Calculated properties

Calculations on In2BSbAs2 (Imm2) (+1% uniaxial strain along [100], other dimensions held) with PET-MAD-S 1.6 (machine-learned potential) yield an energy relative to the unstrained cell of 0.553 meV/atom and a uniaxial stress, positive in tension of 0.753 GPa.

Calculations on CdHg₃Te₄ (Pmn2₁) (-2.25% biaxial strain in the (001) plane) with r2SCAN yield an energy relative to the unstrained cell of 8.668 meV/atom and a mean in-plane stress, positive in tension of -1.722 GPa.

With r2SCAN, we obtain for CdZnO2 (P3m1) (+0.5% uniaxial strain along [1-100]) an energy relative to the unstrained cell of 0.076 meV/atom and a uniaxial stress, positive in tension of 0.361 GPa.

Calculations on Ruddlesden–Popper Sr3Ti2O7 (I4/mmm) (-1.5% biaxial strain in the (110) plane) with rigid-ion Morse (force field) yield an energy relative to the unstrained cell of 5.601 meV/atom and a mean in-plane stress, positive in tension of -4.676 GPa.

With SevenNet-l3i5 (machine-learned potential), we obtain for TiTe3 (P4/mmm) (-1% biaxial strain in the (110) plane) an energy relative to the unstrained cell of 2.160 meV/atom and a mean in-plane stress, positive in tension of -1.302 GPa.

With PET-OMat-S (machine-learned potential), we obtain for barium sulfide (P6₃/mmc) (+6.75% shear strain between [0001] and [11-20]) an energy relative to the unstrained cell of 10.28 meV/atom and a shear stress of 1.462 GPa.

Calculations on tetragonal SrHfO3 (I4/mcm) (-1.5% uniaxial strain along [110]) with PET-MAD-S 1.6 (machine-learned potential) yield an energy relative to the unstrained cell of 2.740 meV/atom and a uniaxial stress, positive in tension of -4.301 GPa.

Calculations on Zr8V (I4/mmm) (-3% biaxial strain in the (001) plane) with PET-OMat-S (machine-learned potential) yield an energy relative to the unstrained cell of 3.072 meV/atom and a mean in-plane stress, positive in tension of -0.282 GPa.

With PET-MAD-S 1.6 (machine-learned potential), we obtain for Na5H4F (R-3m) (+1% biaxial strain in the (0001) plane) an energy relative to the unstrained cell of 0.501 meV/atom and a mean in-plane stress, positive in tension of 0.596 GPa.

Calculations on SrCaAu₂Ga₂ (P3̄m1) (-2% uniaxial strain along [0001]) with r2SCAN yield an energy relative to the unstrained cell of 1.285 meV/atom and a uniaxial stress, positive in tension of -0.732 GPa.

Calculations on ε-cobalt (P4₁32) (-3% biaxial strain in the (110) plane) with PBEsol (remark: doubtful) yield an energy relative to the unstrained cell of 26.05 meV/atom.

With GFN1-xTB (tight binding), we obtain for Pb₄SnSe₃Te₂ (I4mm) (-2% biaxial strain in the (001) plane) an energy relative to the unstrained cell of 20.34 meV/atom and a mean in-plane stress, positive in tension of -6.129 GPa.

Calculations on In₃B₂As₅ (Imm2) (-1.5% biaxial strain in the (100) plane) with PET-OMAD-S (machine-learned potential) yield an energy relative to the unstrained cell of 4.949 meV/atom and a mean in-plane stress, positive in tension of -2.491 GPa.

With CHGNet 0.3.0 (machine-learned potential), we obtain for VFe₅S₈ (Pm) (-0.8% biaxial strain in the (001) plane) an energy relative to the unstrained cell of 0.481 meV/atom and a mean in-plane stress, positive in tension of -0.555 GPa.

Calculations on silica (P6₂22) (+0.8% uniaxial strain along [0001]) with non-SCC DFTB (tight binding) yield an energy relative to the unstrained cell of 0.255 meV/atom and a uniaxial stress, positive in tension of 0.791 GPa.

With PBEsol, we obtain for Ga5Al2Sb7 (I-4m2) (+2.4% uniaxial strain along [001]) an energy relative to the unstrained cell of 2.906 meV/atom and a uniaxial stress, positive in tension of 1.412 GPa.

With PBEsol, we obtain for Ba₂TlNbO₆ (R3̄) (+1.6% uniaxial strain along [0001]) an energy relative to the unstrained cell of 1.719 meV/atom and a uniaxial stress, positive in tension of 2.305 GPa.

With r2SCAN, we obtain for Ga2S2Te (I41md) (+0.5% uniaxial strain along [100]) an energy relative to the unstrained cell of 0.092 meV/atom and a uniaxial stress, positive in tension of 0.307 GPa.

Calculations on TiIr (P4/mmm) (+5.4% shear strain between [001] and [100]) with MACE-MPA-0 (machine-learned potential) yield an energy relative to the unstrained cell of 8.484 meV/atom and a shear stress of 3.440 GPa.

With PET-OMat-S (machine-learned potential), we obtain for Ce₂PdIn₈ (P4/mmm) (-1.5% uniaxial strain along [100]) an energy relative to the unstrained cell of 1.446 meV/atom and a uniaxial stress, positive in tension of -1.249 GPa.

Calculations on BaBi₂Al₂O₇ (R32) (-1% uniaxial strain along [0001]) with r²SCAN-L yield an energy relative to the unstrained cell of 0.533 meV/atom and a uniaxial stress, positive in tension of -0.674 GPa.

Calculations on Al4InGaP4As2 (Cm) (+4.5% uniaxial strain along [001]) with MACE-MPA-0 (machine-learned potential) yield an energy relative to the unstrained cell of 14.15 meV/atom and a uniaxial stress, positive in tension of 4.452 GPa.

Calculations on D03 triiron aluminide (-1% biaxial strain in the (111) plane) with PET-OMat-S (machine-learned potential) yield an energy relative to the unstrained cell of 2.417 meV/atom and a mean in-plane stress, positive in tension of -3.350 GPa.

Calculations on akimotoite (magnesium metasilicate) (+3% biaxial strain in the (11-20) plane, other dimensions held) with PET-OMAD-S+D3(BJ) (machine-learned potential) yield an energy relative to the unstrained cell of 21.80 meV/atom and a mean in-plane stress, positive in tension of 12.44 GPa.

Calculations on ZrSe2O6 (P-3m1) (+3% biaxial strain in the (0001) plane, other dimensions held) with MACE-MPA-0+D3(BJ) (machine-learned potential) yield an energy relative to the unstrained cell of 16.02 meV/atom and a mean in-plane stress, positive in tension of 5.040 GPa.

With PET-OMat-S (machine-learned potential), we obtain for Pd₂CuIn (P4/mmm) (+2% biaxial strain in the (110) plane) an energy relative to the unstrained cell of 8.077 meV/atom and a mean in-plane stress, positive in tension of 4.049 GPa.

With PBEsol+D3(BJ), we obtain for Pb₃Be₃S₂Se₄ (Cm) (-0.75% uniaxial strain along [010]) an energy relative to the unstrained cell of 0.288 meV/atom and a uniaxial stress, positive in tension of -0.517 GPa.

Calculations on Ga₄TeS₃ (Pm) (+2.25% shear strain between [100] and [010]) with SevenNet-0+D3(BJ) (machine-learned potential) yield an energy relative to the unstrained cell of 0.743 meV/atom and a shear stress of 0.447 GPa.

With MACE-MPA-0 (machine-learned potential), we obtain for Sr₂NiAuAl₄ (Amm2) (-2% biaxial strain in the (001) plane) an energy relative to the unstrained cell of 8.892 meV/atom and a mean in-plane stress, positive in tension of -3.308 GPa.

Calculations on Sc₃Ni₂Ag (P4/mmm) (-2.4% biaxial strain in the (100) plane) with PET-OMAD-S (machine-learned potential) yield an energy relative to the unstrained cell of 8.528 meV/atom and a mean in-plane stress, positive in tension of -3.406 GPa.

With rVV10, we obtain for C₁₀H₈N₂ (P2₁/c) (+2% uniaxial strain along [001]) an energy relative to the unstrained cell of 0.102 meV/atom and a uniaxial stress, positive in tension of 0.081 GPa.

With MACE-MPA-0 (machine-learned potential), we obtain for Co₃Pt (I4/mmm) (-4.5% uniaxial strain along [001]) an energy relative to the unstrained cell of 17.45 meV/atom and a uniaxial stress, positive in tension of -9.116 GPa.